Computed values

* Sc3FeO6 in Cmc21, spins ferromagnetic: MS0 (remark: doubtful: it includes the strain energy of another functional's geometry) formation energy per atom -3.19 eV/atom
* Mn3Co4Ge in Cmcm: GGA-PBEsol (remark: doubtful: it relaxed to a cell whose proportions differ from the given one's by over 8%) magnetic moment per atom 1.62 Bohr magnetons per atom